Crystal & Symmetry & Functional & Remark & Energy of formation [eV per atom] \\
\hline
Sc6Au5Ga & Cmmm & optB88-vdW & doubtful: it includes the strain energy of another functional's geometry & -0.84 \\